Calculated properties

[GGA-PBE] HT-lithium cobaltate, Pb incorporated on the Co sublattice (Pb_Co), +2% biaxial strain in the (0001) plane, 1/13 doping: unit-cell edge length a = 2.905 angstrom, c-axis lattice parameter = 14.14 angstrom, avg. dopant–NN distance (6 neighbors) = 2.181 angstrom, volume change per atom = 2.037 %
[PET-OMat-S+D3(BJ) (machine-learned potential)] W3MoS8 in P-6m2, neutral Cu interstitial, 48-atom cell, from the pure elements: formation enthalpy = 1.06 eV
[PBE+D3(BJ)] MoW2S5Se in Cm, 2D slab, 1 monolayer: mean NN distance = 2.419 angstrom, geometric thickness (center to center of the outermost atoms) = 3.325 angstrom, unit-cell edge length a = 3.176 angstrom, b-axis lattice constant = 16.50 angstrom
[r²SCAN] Ba4Bi3 in I-43d, Sb substituting for Bi, 1 in 12 (remark: doubtful): density of states within about 0.4 eV of the Fermi energy = 0.624 states/eV per atom
[GGA-PBE] ordered Mg0.5Zn0.5S0.75Te0.25 in Amm2: ρ_calc = 3.493 g/cm3, mean NN distance = 2.447 angstrom, unit-cell edge length a = 4.051 angstrom, b-axis lattice constant = 8.189 angstrom, c-axis lattice parameter = 11.56 angstrom, mean Zn–neighbor distance (4 nearest neighbors) = 2.460 angstrom
[PBE0@PBE] BeCdSSe in R3m, (11-20) surface, 7.7 Å film: computed energy band gap = 3.97 eV
[r2SCAN+D4] Hg3S2Te in C2, Br incorporated on the S sublattice (Br_S), substituted fraction x = 1/8 (remark: doubtful: it includes the strain energy of another functional's geometry): ΔE_sub = 0.37 eV
[GGA-PBEsol] Zr4Hf4C3N5 in P1: unit-cell edge length a = 3.231 angstrom, b-axis lattice constant = 5.601 angstrom, c-axis lattice parameter = 11.20 angstrom
[LDA] AlB2N3 in Cm, (010) face, 6.6-Å-thick slab: surface energy per unit area = 1.72 J m-2
[rSCAN] PbSnSSe, 2D slab (remark: doubtful: it includes the strain energy of another functional's geometry): formation energy = -0.48 eV atom⁻¹
[SevenNet-0 (machine-learned potential)] ordered Sn0.5Si0.5O2 in Cmmm, neutral O vacancy (V_O) (3-fold site), 24-atom supercell, referenced to the pure elements: formation enthalpy = 4.26 eV
[r2SCAN+SOC] InNiTh in P-62m: density of states within about 0.4 eV of the Fermi energy = 0.570 states/eV per atom
[PBE+D3(BJ)] ordered In0.5Al0.5N in Cm, Si incorporated on the N sublattice (Si_N) (next to 3 Al and 1 In), 1 in every 16, with +1% equibiaxial strain parallel to (10-10) in the ordered crystal's frame (remark: doubtful: it includes the strain energy of another functional's geometry): ΔE_sub = 4.26 eV
[r²SCAN] AgRbCsSbCl6 in F-43m, As incorporated on the Sb sublattice (As_Sb), substituted fraction x = 1/4 (remark: doubtful: the cell's symmetry or starting geometry may have kept it from a lower structure): avg. dopant–NN distance (6 neighbors) = 2.515 angstrom
[HSE] α-cristobalite-like carbon dioxide: computed energy band gap = 8.89 eV
[revPBE] Ti2SiO6 in C2 (remark: doubtful: it includes the strain energy of another functional's geometry): SiO2–TiO2 mixing energy (P3221 endmembers as reference) = -0.504 meV per atom
[LDA] In, (001) film, about 11 Å thick (remark: doubtful: the k-mesh, or the interpolation on it, may be too coarse): density of states within about 0.2 eV of the Fermi energy = 0.496 states/eV per atom
[PET-OMat-S (machine-learned potential)] Sn2CdNi in P-3m1, (10-10) face, 11.0-Å-thick slab: surface energy per unit area = 0.63 J m-2
[PBE+D3(BJ)] Bi4SSe5 in Pm, sheet, 1 layer (remark: doubtful): valence band maximum below the vacuum level = 5.93 eV
[GGA-PBEsol] mercury thiochromite (HgCr2S4) in I41/amd, Sb incorporated on the Hg sublattice (Sb_Hg), substituted fraction x = 1/4: unit-cell edge length a = 7.231 angstrom, c-axis lattice parameter = 10.20 angstrom, avg. dopant–NN distance (4 neighbors) = 2.578 angstrom, volume change per atom = 1.520 %
[GGA-PBE] ordered Ga0.4Al0.6P0.4As0.6 in Imm2, (100) face, 4.0-Å-thick slab: valence band maximum below the vacuum level = 5.60 eV
[r²SCAN] Al11La3 in C2/m: density of states within about 0.4 eV of the Fermi energy = 0.325 states/eV per atom
[GGA-PBE] AuBe in P213, (001) surface, 4.7 Å film: density of states within about 0.2 eV of the Fermi energy = 0.389 states/eV per atom
[GGA-PBEsol] TiCr2S4 in C2/m: mean atomic volume = 16.0 Å³/atom